Compound  Symmetry  Theory  Calculated band gap E<sub>g</sub> [eV]
Rb<sub>2</sub>NbI<sub>4</sub>Br<sub>2</sub>  C2/m  HSE06 hybrid DFT  1.51
CmTeCl  P4/nmm  HSE06 hybrid DFT  0.78
ZnIn<sub>2</sub>Se<sub>3</sub>S  P1  HSE06 hybrid DFT  2.06
TlCoScCl<sub>6</sub>  C2  HSE06 hybrid DFT  3.92
LiAcTh<sub>2</sub>N<sub>4</sub>  Cmcm  HSE06 hybrid DFT  1.49
HfZr<sub>2</sub>Al<sub>4</sub>C<sub>6</sub>  R-3m  HSE06 hybrid DFT  0.00
BaLaMg<sub>10</sub>  Pmmm  r2SCAN meta-GGA  0.00
Au<sub>7</sub>Zn<sub>2</sub>Ga  C2/c  r2SCAN meta-GGA  0.00
AuTi<sub>2</sub>S<sub>4</sub>  Fd-3m  HSE06 hybrid DFT  0.00
InSb<sub>4</sub>F<sub>13</sub>  I-4  HSE06 hybrid DFT  4.90
RbCuCrF6  C2  HSE06 hybrid DFT  4.19
FrRbH2  P4/mmm  r2SCAN+rVV10  2.14